Calculated properties

DFT (r2SCAN) predicts that CuF₆Nb (#225) has a dE_g/dP of -42.1 meV/GPa, a calculated hydrostatic deformation potential of the gap (dE_g/dlnV) of 2.12 eV, a calculated rate of change of the minimum vertical gap with the natural logarithm of volume of 2.12 eV and a bulk modulus of 50.3 GPa.
DFT (r2SCAN) gives Ga₃Sr₆Zn (#11) a Drude plasma frequency of 1.64 eV, an RMS Fermi velocity of 1.93 ×10⁵ m/s, a product of resistivity and mean free path of 42.8 ×10⁻¹⁶ Ω m², a min. plasma freq. of 0.85 eV, a maximum Drude plasma frequency of 2.50 eV and a ρ_0λ along the best axis of 21.0 ×10⁻¹⁶ Ω m².
DFT (r2SCAN) gives Mg4Pt3Ag (R-3m) a Pt 5d PDOS at E_F (states/eV/Pt atom) of 0.21 and an Ag 4d PDOS at E_F (states/eV/Ag atom) of 0.046.
r2SCAN+rVV10 predicts that phosphammite (H₉N₂O₄P) has a number of electrons in occupied 2p states per N atom of 4.3, a normalized first moment of the occupied N 2p projected density of states about the VBM of -6.56 eV, a number of electrons in occupied 1s states per H atom of 0.4, a normalized first moment of the occupied H 1s projected density of states about the VBM of -6.86 eV, a number of electrons in occupied 3p states per P atom of 1.1 and a normalized first moment of the occupied P 3p projected density of states about the VBM of -4.54 eV.
hybrid DFT (HSE06) gives SbP2O6 (Cmcm) a calculated fundamental gap including spin–orbit effects of 0.00 eV.
hybrid DFT (HSE06) gives KNa₂NiO₂ (#14) a calculated bandgap energy of 3.12 eV.
DFT (r2SCAN) predicts that BaAu4Al8Si (I4/mmm) has an imaginary part of the dielectric constant due to interband transitions at 0.5 eV of 110, an imaginary part of the dielectric constant due to interband transitions at 0.75 eV of 60, an imaginary part of the dielectric constant due to interband transitions at 1 eV of 30, an imaginary part of the dielectric constant due to interband transitions at 1.25 eV of 15, an imaginary part of the dielectric constant due to interband transitions at 1.5 eV of 10 and an imaginary part of the dielectric constant due to interband transitions at 2 eV of 8.4.
DFT (r2SCAN) gives GeIrSe (#4) an energy above the convex hull of 43 meV/atom, an E_coh per atom of 4.97 eV/atom, a density of 10.55 g/cm^3 and an energy of formation including the spin-orbit interaction of -0.449 eV/atom.
r2SCAN+rVV10 gives Ba₂GaScTe₅ (#36) an effective electron mass in the a direction of 0.16 m_e, an electron effective mass along the c axis of 0.33 m_e and an electron effective mass along the b axis of 2.3 m_e.
r2SCAN+rVV10 gives AgI₆Tl₅ (#12) a volume per atom of 39.0 Å^3/atom.
DFT (r2SCAN) predicts that Ca₃CuMg (#11) has a volume per atom of 31.2 Å^3/atom.
DFT (r2SCAN) predicts that Ga₂IrTi₅ (#139) has a rigidity modulus of 68.8 GPa, an E of 179 GPa, a Poisson's ratio of 0.30, a density of 7.66 g/cm^3, a bulk modulus of 149 GPa and a Ranganathan–Ostoja-Starzewski anisotropy index of 0.55.
DFT (r2SCAN) gives Cr₄InLiS₈ (#216) a distance between the nearest chromium and sulfur atoms of 2.38 angstrom, a distance between the nearest lithium and sulfur atoms of 2.42 angstrom and a distance between the nearest indium and sulfur atoms of 2.46 angstrom.
DFT (r2SCAN) predicts that Al₂CuPd (#123) has a magnitude of the Cu quadrupole coupling constant of 1.59 MHz, a highest nuclear quadrupole resonance frequency of copper of 0.793 MHz, an aluminum electric field gradient (V_zz) of -0.77 ×10²¹ V/m², an EFG asymmetry parameter η at the Al site of 0.65, a magnitude of the Al quadrupole coupling constant of 2.73 MHz and a highest nuclear quadrupole resonance frequency of aluminum of 0.766 MHz.
DFT (r2SCAN) gives Ca₃Ge₄Mg₄ (#71) a Ge–Ge nearest-neighbor distance of 2.65 angstrom, a distance between the nearest magnesium and germanium atoms of 2.71 angstrom and a distance between the nearest calcium and germanium atoms of 3.11 angstrom.
r2SCAN + spin-orbit coupling predicts that B₂Ba₃O₁₂Ti₃ (#189) has a spin splitting ΔE_VB of 0.00 meV and a conduction-electron spin splitting of 0.00 meV.
DFT (r2SCAN) gives CuNiRh₂ (#25) a ΔE_f of 0.07 eV/atom.
DFT (r2SCAN) predicts that V10Ga6C (P-31m) has a gallium electric field gradient (V_zz) of -6.85 ×10²¹ V/m², an EFG asymmetry parameter η at the Ga site of 0.75, a magnitude of the Ga quadrupole coupling constant of 28.3 MHz, a highest nuclear quadrupole resonance frequency of gallium of 15.4 MHz, a carbon electric field gradient (V_zz) of -0.31 ×10²¹ V/m² and an EFG asymmetry parameter η at the C site of 0.00.
DFT (r2SCAN) gives O₁₁Pd₄Sr₄ (#6) a stiffness coefficient c11 of 214 GPa, a stiffness coefficient c12 of 91.3 GPa, a stiffness coefficient c13 of 126 GPa, a stiffness coefficient c22 of 192 GPa, a stiffness coefficient c23 of 83.1 GPa and a stiffness coefficient c33 of 216 GPa.
DFT (r2SCAN) predicts that Y2Au15In2 (R-3m) has a density of states at the Fermi level with spin-orbit coupling of 0.33 per eV per atom.
DFT (r2SCAN) predicts that KLiMoO4 (Cc) has a magnitude of the Li quadrupole coupling constant of 0.058 MHz, a highest nuclear quadrupole resonance frequency of lithium of 0.029 MHz, a molybdenum electric field gradient (V_zz) of 1.14 ×10²¹ V/m², an EFG asymmetry parameter η at the Mo site of 0.63, a magnitude of the Mo quadrupole coupling constant of 0.606 MHz and a highest nuclear quadrupole resonance frequency of molybdenum of 0.170 MHz.
hybrid DFT (HSE06) predicts that Cs₂Se₄Zn₃ (#72) has a calculated bandgap energy of 3.38 eV.
DFT (r2SCAN) predicts that Fe6CoPd (R-3m) has an imaginary part of the dielectric constant due to interband transitions at 3 eV of 15 and an imaginary part of the dielectric constant due to interband transitions at 5 eV of 5.6.
r2SCAN shifted to the HSE06 gap gives IrSiTa (#216) a static index of refraction (electronic only) of 3.81, a high-frequency dielectric constant of 14.5, a refractive index at 589 nm of 4.44, a direct absorption edge (α = 1 μm⁻¹) of 2.25 eV, a calculated optical absorption onset relative to E_g of 0.79 eV and a direct absorption edge (α = 10 μm⁻¹) of 2.58 eV.